{"formula": "Ir3 La7", "sg": "No. 186", "case": "H_i⁰, supercell of 40 atoms", "xc": "r2SCAN", "density of states N(E) averaged over approximately EF ± 0.4 eV [states/eV per atom]": 0.973}
{"formula": "Bi1 O2 Y2", "sg": "No. 139", "case": "Hf_Bi, substitution level 1/5", "xc": "vdW-DF", "remark": "doubtful: it includes the strain energy of another functional's geometry", "energy of substitution [eV]": 2.74}
{"formula": "Nb3 Ru4 V1", "sg": "No. 123", "case": "Vac_Nb⁰ (14-fold site), vs. pure elements, 32 atoms/cell", "xc": "r2SCAN+rVV10", "defect formation enthalpy ΔHf [eV]": 2.06}
{"formula": "Ca2Zn3GaGe4", "sg": "P-4m2", "case": "neutral Zn vacancy (5-fold site), 30-atom cell", "xc": "AM05", "density of states N(E) averaged over approximately EF ± 0.4 eV [states/eV per atom]": 0.292}
{"formula": "Ca1 Cl1 Cs2 I3", "sg": "No. 71", "case": "(010) surface plane, t_film = 12.1 Å", "xc": "HSEsol", "IP [eV]": 6.28}
{"formula": "Co1 Fe3 Mn3 Pt1", "sg": "No. 99", "xc": "r2SCAN", "magnetic moment per atom [μB per atom]": 2.78}
{"formula": "Ge1 In2 Te1", "sg": "No. 122", "case": "(110) surface plane, t_film = 6.8 Å", "xc": "r2SCAN", "CBM depth below vacuum [eV]": 4.24}
{"formula": "Ca1 O2 Y2", "sg": "No. 139", "case": "(101) surface plane, t_film = 11.3 Å", "xc": "MS-PBEl", "work function φ [eV]": 2.33}
{"formula": "Co1 Cu1 Ni2", "sg": "No. 123", "case": "(110) surface plane, t_film = 5.2 Å", "xc": "HSE12s", "calculated band gap [eV]": 0.00}
{"formula": "LaBrI2", "sg": "P21/m", "case": "(010) surface, 11.4 Å film", "xc": "r2SCAN+D4", "remark": "doubtful: it includes the strain energy of another functional's geometry", "γ_surf [J/m^2]": 0.36}
{"formula": "Al3 Pt2 Rh1", "sg": "No. 123", "case": "(110) surface plane, t_film = 8.2 Å", "xc": "r2SCAN", "work function φ [eV]": 4.95}
{"formula": "Cu2 Hg1 Se4 Si1", "sg": "No. 31", "case": "Ge_Si, substitution level 1/4", "xc": "r2SCAN", "energy of substitution [eV]": 0.47}
{"formula": "LiBeAs", "sg": "P63mc", "xc": "HISS", "calculated minimum direct band gap [eV]": 2.756}
{"formula": "Hf2PtSe3Te3", "sg": "Cm", "xc": "rVV10", "volume [A^3/atom]": 27.5}
{"formula": "cubic perovskite TlMnCl3", "sg": "No. 221", "case": "V_Tl⁰, supercell of 30 atoms", "xc": "r2SCAN+rVV10", "remark": "doubtful", "net magnetic moment of the simulation cell (spin only) [μB]": 0.013, "largest local magnetic moment (spin contribution) [μB]": 4.436}
{"formula": "ordered Sc2S2.5Se0.5", "sg": "No. 12", "xc": "SevenNet-0 (machine-learned potential)", "minimum optical phonon frequency ω_min at the Γ point (imaginary modes negative) [cm⁻¹]": 81.41}
{"formula": "Fr2NaFeCl6", "sg": "Fm-3m", "case": "(110) surface, 11.0 Å film", "xc": "optPBE-vdW", "IP [eV]": 6.12}
{"formula": "Fe5 Ge2 Si1", "sg": "No. 139", "xc": "MACE-MPA-0 (machine-learned potential)", "Voigt–Reuss–Hill shear modulus [GPa]": 86.61, "VRH-averaged elastic modulus E [GPa]": 225.0, "maximum phonon frequency at Γ (simulation cell) [cm⁻¹]": 303.3, "enthalpy of mixing ΔH_mix from the Im-3m end members Fe5Si3 and Fe5Ge3 [meV/atom]": 18.45, "VRH Poisson's ratio": 0.299, "speed of sound (longitudinal, polycrystalline) [km s⁻¹]": 6.091}
{"formula": "Cu3 S4 V1", "sg": "No. 121", "case": "Vac_V⁰, supercell of 32 atoms", "xc": "PBEsol", "remark": "doubtful", "net magnetic moment of the simulation cell (spin only) [μB]": 0.369, "largest local magnetic moment (spin contribution) [μB]": 0.018}
{"formula": "BiSnO2Br", "sg": "Fmm2", "xc": "HSE06", "calculated band gap [eV]": 1.96}
{"formula": "TiCoSi", "sg": "P-62m", "case": "Ni substituting for Co, 1 in 9", "xc": "HSE06", "energy of substitution [eV]": -0.53}
{"formula": "C1 Hf6 N6 Zr1", "sg": "No. 8", "case": "S_N (site 2 of 6), substitution level 1/18", "xc": "HSE06", "density of states N(E) averaged over approximately EF ± 0.4 eV [states/eV per atom]": 0.240}
{"formula": "As1 Sb2 Sn3", "sg": "No. 139", "case": "(100) surface plane, t_film = 8.5 Å", "xc": "PBEsol", "work function φ [eV]": 4.76}
{"formula": "Co2B", "sg": "I4/mcm", "case": "(100) surface, 9.8 Å film", "xc": "HISS", "remark": "doubtful", "work function φ [eV]": 3.98}